DFT results

[r2SCAN-D4/SMD//B3LYP-D4] aqueous Ga–P oxidation reaction between H2O2 and the Ga(OH)2(H2O)–PH2 molecular cluster model of GaP, multistep oxidation in 1 M etchant with 3 extra explicit solvent waters (remark: this method missed its lab check; the change with temperature is unreliable; the metal has fewer neighbors than in many solids, so may react far more easily than its film; the metal may hold too few waters; ωB97M-V's barriers on metals are below measured ones): log10 of the Eyring rate per bond in s⁻¹ (80 °C, 1 mol/L of etchant) = 3.1
[RPBE-D3//r2SCAN+rVV10] CoCp(CO)2 adsorbed on amorphous Al2O3 with 7.2 F per nm², molecular adsorbate, areal density 0.90 nm⁻² (remark: not checked against measurements; one small patch, and a learned potential made the glass; the surface is metastable, as it has a lower form; a bond of the surface opens): adsorption energy (negative if bound) = -1.15 eV
[rev-vdW-DF2//r2SCAN+rVV10] OH-terminated amorphous HfO2 (6.7 OH nm⁻²), reaction O-H* + Ru(tmm)(CO)3 → O-Ru(CO)3(tmm·H)* (Ru(tmm)(CO)3 = tricarbonyl(trimethylenemethane)ruthenium) at a full inhibitor layer of (dimethylamino)trimethylsilane (bound by SiMe3(NMe2) + H* → SiC3H9* + C2H7N; 2.5 per nm²), 1.19 nm² of surface per supercell (remark: not checked against measurements; one patch of a glass that a learned potential made): reaction energy (from the separated reactants to the adsorbed products) = 0.80 eV
[B3LYP-D4/C-PCM] intermediate in the aqueous cleavage of the Si-O bond of Si(C2H5)(OH)2-OSiH3 (a cluster model of a low-k film or a silane's monolayer) by water, 3 further explicit waters, in pure water, associative path; at this point: adduct: Si-O distance (bond to the leaving group) = 1.780 Å
[r2SCAN+rVV10] Ru(0001) (clean surface), reaction [C6H5N]H* + Hf(OtBu)4 → [C6H5N]Hf(OtBu)3* + tBuOH (Hf(OtBu)4 = tetrakis(tert-butoxo)hafnium) at a full inhibitor layer of aniline (bound by aniline → C6H6N* + ½ H2; 1.9 per nm²), 1.57 nm² of surface per supercell: reacting H-O distance at the transition state = 1.19 Å, reacting Hf-N distance at the transition state = 2.21 Å, reacting N-H distance at the transition state = 1.35 Å, reacting Hf-O distance at the transition state = 2.24 Å
[PBE0-D3(BJ)//ωB97X-D3(BJ)] the gas-phase insertion Si(CH3)3(N(CH3)2) + SiH2 → CH3N(CH3)Si(CH3)2SiH2CH3: reaction enthalpy at 298 K = -234.4 kJ/mol
[r²SCAN] InGaZnO4 [P2/m], Ag on Ga's site, Ga and Zn ordered in rows, charge -2, atom: Ga with 5 O at 1.87 to 1.99 Å, 3.2 Å from the defect: Bader charge of Ga (ground state) = 1.93 e, change in the Bader charge of Ga (from the perfect crystal) = 0.00 e
[r2SCAN-D4//ωB97X-D3(BJ)] gas-phase dissociative electron attachment e⁻ + BCl(OMe) → BCl⁻ + OCH3 (remark: not checked against measurements): thermochemical threshold energy at 0 K = 4.12 eV
[ωB97M-V without VV10//ωB97X-D3(BJ)] gaseous HfBr(NMe2)3, name: bromotris(dimethylamido)hafnium (remark: not checked against measurements): mean static electronic polarizability = 25.1 Å³
[r2SCAN+rVV10] Si(100)-(2×1), with one F on each dimer atom, etch step F2(g) → F (on a further Si and a further Si) + F (on a further Si), with the surface's Si-Si parted (the first reaction of F2 near the Si-Ge back bond of (*Ge)SiF3; once the site has reacted with 2 F2; Ge in place of two of the site's Si neighbours), 1.18 nm² cell (remark: not checked against measurements): adsorption energy before reaction (negative if bound) = -0.18 eV, reaction energy (from the separated reactants to the product) = -5.83 eV
[rev-vdW-DF2 with HSE06 band edges] 4H-silicon carbide [P6_3mc], interstitial titanium, using elemental reference phases for the atomic chemical potentials (remark: a lower state may be missing; not checked against measurements): formation energy with Fermi level in mid gap = 5.88 eV, most stable charge with Fermi level in mid gap = 2 e
[r2SCAN + SOC] intermetallic LiCaSn [P-6m2], r2SCAN-optimized geometry: product ρλ of resistivity and mean free path (constant mean free path, along a) = 32.0 ×10⁻¹⁶ Ω m², product ρλ of resistivity and mean free path (constant mean free path, along c) = 53.4 ×10⁻¹⁶ Ω m², product ρλ of resistivity and mean free path (constant mean free path, from the conductivity's mean over directions) = 36.9 ×10⁻¹⁶ Ω m²